Simulation summary

Within HSE06, the hafnium–vacancy complex (Hf_In–Va_Zn) in indium gallium zinc oxide (P2/m) (an ordered alloy) (remark: the host may rearrange around Hf_In–v_Zn(+2); a lower state of Hf_In–v_Zn(+2) may be missing; the host may rearrange around Hf_In–v_Zn(+1)) is found to have a transition level above valence band (+2/+1) of 0.31 eV and a transition level below conduction band (+2/+1) of 2.67 eV.